Calculated properties

amorphous In2O3, O atom (bonded to 3 In; to 4 In without the defect; 3.31 Å from the defect) at an O vacancy holding one H (charge +1; as H on metal; the missing O was bonded to 4 In; nearest metals In at 2.0 Å, In at 2.5 Å, In at 2.6 Å, In at 3.0 Å and In at 3.7 Å) / r²SCAN (remark: such values missed their lab check; a learned potential made the glass) / ¹⁷O quadrupolar coupling constant C_Q: 3.57 MHz / η (EFG): 0.25
low-density amorphous structure of InGaZnO4 at 5.24 grams per cubic centimetre, O atom (bonded to 2 In and 1 Ga; 3.00 Å from the defect) at interstitial H (charge -1; as H on metal; nearest metals Zn at 1.6 Å, Zn at 2.6 Å, Ga at 2.7 Å, Zn at 3.1 Å and In at 3.1 Å) / HSE06 on r²SCAN geometries (remark: such values missed their lab check; a learned potential made the glass; usually not the lowest form at this charge) / ¹⁷O quadrupolar coupling constant C_Q: 5.78 MHz
amorphous multicomponent oxide with In, Ga and Zn cations in a mole ratio of 4:1:1, O atom (bonded to 3 In and 1 Zn; 2.44 Å from the defect) at an O vacancy (charge +2; the missing O was bonded to 3 In and 1 Zn; nearest metals In at 2.4 Å, In at 2.6 Å, Zn at 2.6 Å, In at 2.7 Å and In at 3.3 Å) / r²SCAN (remark: such values missed their lab check; a learned potential made the glass) / ¹⁷O quadrupolar coupling constant C_Q: 2.29 MHz / η (EFG): 0.83
amorphous In-Ga-Zn oxide (In:Ga:Zn = 1:1:2), O atom (bonded to 1 In and 3 Zn at 1.94 to 2.20 Å), defect-free, quenched sample 1 / LAK on r²SCAN geometries (remark: such values missed their lab check; a learned potential made the glass; the sign means little, as η is near 1) / ¹⁷O quadrupolar coupling constant C_Q: -1.62 MHz